Sr3IrCr2O9 (space group C2/c) by PBE+U → max. atomic spin moment ms 2.770 μB